Calculated properties

Compound	Symmetry	System	Method	Remark	Result
clean Ru(0001) surface	-	reaction [C6H17N2Si]* + Hf(OtBu)4 → OtBu* + [C6H17N2Si]Hf(OtBu)3* (Hf(OtBu)4 = tetrakis(tert-butoxo)hafnium) at a full inhibitor layer of bis(dimethylamino)dimethylsilane (bound by SiMe2(NMe2)2 → SiC6H17N2* + ½ H2; 1.9 per nm²), 1.57 nm² cell	optB88-vdW//r2SCAN+rVV10	not checked against measurements; a structure isn't fully relaxed; from a constrained structure, not a true saddle	transition-state level, with the zero of energy at the separated reactants 3.21 eV; E_a from the adsorbed state 4.41 eV
bare TiN(100) surface versus an amorphous SiO2 surface with 4.1 OH per nm²	-	initial uptake of MoCl5 after the inhibitor methanethiol (100 Pa; a layer with a one-molecule gap in each cell wherever it stays), precursor at 10 Pa	transition-state theory on r2SCAN+rVV10 (no better than guessing on published processes)	this method missed its lab check on sticking probabilities; first steps on ideal surfaces, not a film's selectivity; one patch of a glass that a learned potential made; the slab has a lower form; this approach missed its lab check on selectivity; uptake on SiO2 may be too low; uptake on TiN(100) is rough	lg of the uptake rate on TiN(100) relative to that on SiO2, at 250 °C 1.0; lg of the uptake rate on TiN(100) relative to that on SiO2, at 400 °C 1.2
Pbcn Hf0.5Zr0.5O2 (010) slab in vacuum (6 cation layers)	-	indexed on a 4.9 × 5.7 × 5.2 Å cell, Hf and Zr in alternate planes, with 2 H2O taken up on each face per 26 Å² cell	r2SCAN+rVV10	not checked against measurements; it may have no barrier to the lower form; sensitive to the arrangement of H; only metastable	mean M–(μ_2-O) bond distance on the face with the higher vacuum energy level 2.00 Å; mean atoms-in-molecules (AIM) charge per O atom bonded to 2 cations at the face whose vacuum level lies higher -1.28 e; mean M–(μ_3-O) bond distance on the face with the higher vacuum energy level 2.11 Å; mean atoms-in-molecules (AIM) charge per O atom bonded to 3 cations at the face whose vacuum level lies higher -1.34 e; mean d(cation–OH) for OH bonded to 1 cation on the face with higher E_vac 2.10 Å; average Bader charge of OH bonded to 1 cation on the surface with the higher vacuum level -0.70 e
m-ZrO2(-111) hydroxylated with 4.5 bridging OH nm⁻²	-	reaction O-H* + MoO2Cl2 → O-MoO2Cl* + HCl at a full inhibitor layer of aniline (bound by aniline + OH* → C6H6N* + H2O; 2.3 per nm²), less one molecule per cell,, 1.33 nm² cell	r2SCAN+rVV10	not checked against measurements	ΔE_r for non-interacting reactants going to non-interacting products -0.81 eV
H_i in a-In-Ga-Zn-O (In:Ga:Zn = 2:3:1)	-	174-atom sample no. 4, Fermi level at the conduction band minimum, against ½H2	HISS	a learned potential made the glass; not checked against measurements; includes a lasting rearrangement of the glass	formation energy E_f at the most favorable site for OH with two neighboring trapped electrons at charge -1 -0.24 eV
gas-phase dissociation SeHPh⁺ → SeH + Ph⁺	-	-	ωB97M-V//ωB97X-D3(BJ)	not checked against measurements	dissociation energy at 0 K 3.11 eV
SiO2 on Si3N4	-	N atom (bonded to 3 Si at 1.73 to 1.79 Å; 4.9 Å from the defect's centre; 3.1 Å into the amorphous Si3N4 from the interface) at an O vacancy (charge 0; 0.4 Å into the amorphous Si3N4 from the interface) in a stack	HSE06	one small model of the interface	ground-state intrinsic atomic orbital charge q_IAO of N -1.10 e
o-hafnium oxide	Pca2_1	Ta(Hf), with the pure elements as reservoirs	rev-vdW-DF2 with HSE06 band edges	not checked against measurements	defect formation energy E^f for a mid-gap Fermi level 1.81 eV; ground-state defect charge for E_F − E_V = E_g/2 1 e
the gas-phase dissociative ionization e⁻ + GeMe3(OMe) → GeMe2(OMe)⁺ + CH3 + 2 e⁻	-	-	PBE0-D3(BJ)//ωB97X-D3(BJ)	not checked against measurements	E_th (thermochemical, 0 K) 9.63 eV
S_Al at the Al3Sc(111)//Ru(0001) CSL interface	-	one solute atom per 0.87 nm², matched at 3:13 surface cells, rotated by 16.1°, Ru strained by 2.7% and 2.7%	r2SCAN	not checked against measurements; an idealized interface, with no sites tried inside the Ru; the two sides sheared, so it depends on the coverage; the conductor would break within itself first	free-surface segregation energy (substitutional, bulk Al3Sc reference, solute on the Al3Sc fracture face, negative = binding) -1.90 eV
free-standing brookite TiO2 nanosheet with (010) faces and 4 cation layers	-	indexed on a 9.2 × 5.4 × 5.1 Å cell, bare	one-shot HSE06 on r2SCAN+rVV10 orbitals and geometries	not checked against measurements; these methods wrongly put other TiO2 phases below rutile	relative energy with respect to the bulk rutile phase (P42/mnm) 286.6 meV per cation; total energy of the uncleaved crystal relative to that of bulk rutile (space group P42/mnm) -42.7 meV per cation
oxidative addition reaction Ru(CO)3 + HI → RuHI(CO)3 in the gas phase	-	-	ωB97X-D3(BJ)	-	q_Hirshfeld(Ru) in the product 0.23 e